Compound, Symmetry, Theory, Mean atomic volume [Å³/atom]
Tm₄As₃S₃, P4mm, r²SCAN, 21.3
Al₂WCN₂, P3m1, r²SCAN, 10.5
YSc₂Zr₂N₅, R3̄m, r²SCAN, 12.3
La₂SnTe, P4/mmm, r²SCAN, 35.1